DFT results

Formula & System & Theory & Remark & Result \\
\hline
an adlayer of SiH3 on Si-terminated Mo5Si3(110) & 1.01 nm² cell & rev-vdW-DF2 & - & work function at an adsorbate density of 8.0 nm⁻² 4.60 eV; mean atoms-in-molecules (Bader) net charge per adsorbate at 8.0 per square nanometre -0.08 e; work function at an adsorbate density of 9.0 nm⁻² 4.49 eV; mean atoms-in-molecules (Bader) net charge per adsorbate at 9.0 per square nanometre -0.12 e \\
amorphous indium gallium zinc oxide with an atomic ratio of In:Ga:Zn = 1:3:2 & Ga atom (bonded to 4 O; 3.47 Å from the defect) at interstitial H (charge -1; as a hydroxyl; nearest metals Zn at 2.4 Å, Zn at 2.5 Å, Zn at 2.8 Å, In at 2.9 Å and Ga at 2.9 Å) & LAK on r2SCAN geometries & such values missed their lab check; a learned potential made the glass; metals trap two of the electrons, and in HSE06 such forms are almost never as stable as charge +1 & quadrupole interaction constant C_Q of the ⁷¹Ga nucleus -20.1 MHz \\